Computed values

Compound; Symmetry; Method; Result
orthorhombic PH6F3; Pmmn, no. 59; the learned potential PET-MAD, at its own relaxed structure and not DFT's; "equilibrium volume predicted by a machine-learned interatomic potential 9.48 A^3/atom; formation energy ΔEf predicted by a machine-learned interatomic potential (MLIP) for its own relaxed structure -1.022 eV/atom; distance to the convex hull for the structure optimised solely with a machine-learnt potential -2 meV/atom"
triclinic Ba3Mn2Fe2O8 (barium manganese iron oxide); P1, no. 1; a learned potential, which relaxed it where DFT didn't; "equilibrium volume predicted by a machine-learned interatomic potential 17.18 A^3/atom; formation energy ΔEf predicted by a machine-learned interatomic potential (MLIP) for its own relaxed structure -2.287 eV/atom; distance to the convex hull for the structure optimised solely with a machine-learnt potential 74 meV/atom"
orthorhombic monocalcium gallate (CaGa2O4); Pmmn, no. 59; a learned potential, which relaxed it where DFT didn't; "equilibrium volume predicted by a machine-learned interatomic potential 11.64 A^3/atom; formation energy ΔEf predicted by a machine-learned interatomic potential (MLIP) for its own relaxed structure -2.589 eV/atom; distance to the convex hull for the structure optimised solely with a machine-learnt potential 23 meV/atom"
tetragonal CsTl2F7 (cesium thallium fluoride); I4/mmm, no. 139; the learned potential PET-MAD, at its own relaxed structure and not DFT's; "equilibrium volume predicted by a machine-learned interatomic potential 15.71 A^3/atom; formation energy ΔEf predicted by a machine-learned interatomic potential (MLIP) for its own relaxed structure -2.183 eV/atom; distance to the convex hull for the structure optimised solely with a machine-learnt potential 100 meV/atom"
hexagonal MgTc2C (magnesium technetium carbide); P6_3/mmc, no. 194; the learned potential PET-MAD, at its own relaxed structure and not DFT's; "equilibrium volume predicted by a machine-learned interatomic potential 12.97 A^3/atom; formation energy ΔEf predicted by a machine-learned interatomic potential (MLIP) for its own relaxed structure 0.152 eV/atom; distance to the convex hull for the structure optimised solely with a machine-learnt potential 205 meV/atom"
triclinic CoThI5F; P1, no. 1; the learned potential PET-OMat, at its own relaxed structure and not DFT's; equilibrium volume predicted by a machine-learned interatomic potential 43.80 A^3/atom
rhombohedral Ta-Ni-Be compound Ta2NiBe3; R-3m, no. 166; a learned potential, which relaxed it where DFT didn't; "equilibrium volume predicted by a machine-learned interatomic potential 11.66 A^3/atom; formation energy ΔEf predicted by a machine-learned interatomic potential (MLIP) for its own relaxed structure -0.235 eV/atom; distance to the convex hull for the structure optimised solely with a machine-learnt potential 86 meV/atom"
LiOsO3; Pnma; a learned potential, which relaxed it where DFT didn't; "equilibrium volume predicted by a machine-learned interatomic potential 9.55 A^3/atom; formation energy ΔEf predicted by a machine-learned interatomic potential (MLIP) for its own relaxed structure -1.408 eV/atom; distance to the convex hull for the structure optimised solely with a machine-learnt potential 11 meV/atom"